Q: What does GGA-PBEsol give for paraelectric lithium metatantalate (remark: without LO-TO splitting)?
A: The highest zone-center phonon is 908 cm-1.

Task: estimate the r²SCAN result for LuBa2Cu3O6 (P4/mmm) (+2.4% uniaxial strain along [001], other dimensions held).
Answer: energy relative to the unstrained cell 2.509 meV/atom and uniaxial stress, positive in tension 2.640 GPa

Q: What does GGA-PBE give for IrPtGeSi (Pmn21)?
A: The density of states within about 0.2 eV of the Fermi level is 0.140 states/eV per atom.

Q: What does GGA-PBE give for Ag8AuIn2Sb (No. 38) (+0.8% equibiaxial strain in (001))?
A: The longest distance from Sb to its first shell of neighbours is 3.259 Å and the strain normal to the (001) plane is -0.996 %.

Task: estimate the HSE06@PBE result for CaC2-type barium dioxide (+2% equibiaxial strain in (110)).
Answer: calculated band gap 4.0 eV

Task: estimate the PBE+D3(BJ) result for Ga4SSe2Te (No. 156).
Answer: lowest optical phonon at the zone centre (negative if imaginary) 17.39 cm⁻¹

Q: What does MACE-MPA-0 (machine-learned potential) give for α-manganese monotelluride (No. 194) (under uniaxial strain of +1% in the [1-100] direction, other dimensions fixed)?
A: The energy relative to the unstrained cell is 0.498 meV/atom and the uniaxial stress, positive in tension is 0.667 GPa.

Task: estimate the GGA-PBEsol result for MgSe2Zn (No. 156).
Answer: volume 24 Å³/atom

Q: What does PET-OMat-S (machine-learned potential) give for murashkoite (iron(III) phosphide) (strained +1.5% in shear between [100] and [001])?
A: The energy relative to the unstrained cell is 1.139 meV/atom and the shear stress is 2.179 GPa.

Q: What does GGA-PBEsol give for a 2D sheet of germanium(II) selenide?
A: The ionization potential is 4.3 eV.

Task: estimate the GGA-PBEsol result for Al4AsP2Sb (No. 25) (under uniaxial strain of +3% in the [001] direction, other dimensions fixed).
Answer: lowest optical phonon at the zone centre (negative if imaginary) 68.17 cm⁻¹

Task: estimate the GGA-PBEsol result for Pb5CdTe6 (C2/m) (-1% uniaxial strain along [100]).
Answer: longest distance from Cd to its first shell of neighbours 3.069 Å and mean transverse strain 0.324 %